DFT results

Y2Sc3 [I4/mmm], (110) surface, 4.8 Å film
functional: AM05
vacuum work function: 2.05 eV

trigonal Ir2Rh7 [No. 162], (11-20) surface, slab thickness = 9.3 Å
functional: r2SCAN meta-GGA
vacuum work function: 4.90 eV

tetragonal In5Pt [No. 140], (110) surface, slab thickness = 3.5 Å
functional: HSE06 hybrid DFT
vacuum work function: 3.95 eV

Ba2PtGa [R3m], (11-20) surface, 6.7 Å film
functional: MVS
vacuum work function: 2.30 eV

orthorhombic GeNi5 [No. 65], (010) surface, slab thickness = 15.5 Å
functional: DFT (PBEsol)
vacuum work function: 5.02 eV

rhombohedral Ag3Al [No. 166], (11-20) surface, slab thickness = 5.8 Å
functional: DFT (PBEsol)
vacuum work function: 4.17 eV

Mg2TiAu3 [P4/mmm], (110) surface, 8.9 Å film
functional: HSE06 hybrid DFT
vacuum work function: 4.02 eV

tetragonal C2OTi6 [No. 136], (001) surface, slab thickness = 18.3 Å
functional: r2SCAN meta-GGA
vacuum work function: 3.15 eV